Task: estimate the DD-PBE0 on HSE06 geometries result for Cr on Si's site in 4H-SiC (space group P63mc) (4H polytype, charge 0, spin 1, on the quasi-cubic site of Si, about C3v symmetry, nucleus: Cr with 4 C at 1.94 to 1.97 Å, part of the defect and with the most spin) (remark: transition-metal guests' couplings missed their lab check; the orbital term is left out, and may be large).
Answer: isotropic ⁵³Cr hyperfine coupling constant 16.3 MHz and anisotropic hyperfine constant b of ⁵³Cr (A∥ = a + 2b) -1.25 MHz

Task: estimate the hybrid DFT (HSE06) result for substitutional Cr on the Ga site in beta-gallium(III) oxide (space group C2/m) (charge +2, spin 1/2, on the Ga site with 4 O at a mean 1.84 Å, about Cs symmetry, nucleus: Cr with 4 O at 1.67 to 1.71 Å, part of the defect and with the most spin) (remark: transition-metal guests' couplings missed their lab check; the orbital term is left out, and may be large).
Answer: isotropic ⁵³Cr hyperfine coupling constant 16.0 MHz and anisotropic hyperfine constant b of ⁵³Cr (A∥ = a + 2b) -23.1 MHz

Task: estimate the DD-PBE0 on HSE06 geometries result for Cr on Si's site in beta-Si3N4 (space group P63/m) (charge 0, spin 1, about Cs symmetry, nucleus: Cr with 4 N at 1.79 to 1.84 Å, part of the defect and with the most spin) (remark: transition-metal guests' couplings missed their lab check; the orbital term is left out, and may be large).
Answer: isotropic ⁵³Cr hyperfine coupling constant 20.5 MHz and anisotropic hyperfine constant b of ⁵³Cr (A∥ = a + 2b) 4.96 MHz